Formula	Symmetry	Functional	Result
Cr1 Ru1 Ta2	P4/mmm, tetragonal	HISS	electronic DOS in a window of about ±0.2 eV centered on the Fermi energy 0.172 states/eV per atom; average Fermi velocity 6.196 10⁵ m/s; polycrystalline shear modulus in the Voigt-Reuss-Hill approximation 141.9 GPa; polycrystalline Young's modulus (Hill) 363.6 GPa; elastic tensor component C<sub>11</sub> 551.0 GPa; elastic tensor component C<sub>12</sub> 139.4 GPa
Y2Mn3FeSi4	P-4m2	r²SCAN	electronic DOS in a window of about ±0.2 eV centered on the Fermi energy 0.524 states/eV per atom; degree of spin polarisation around E<sub>F</sub> -30.17 %; maximum spin magnetic moment on a single atom 2.475 Bohr magnetons